First-principles data

We ran HSE06 on a (11-20) slab of ZnMg4Se5 (R3m, no. 160) (6.2 Å thick layer) and found that its electron affinity (EA) is 3.07 eV.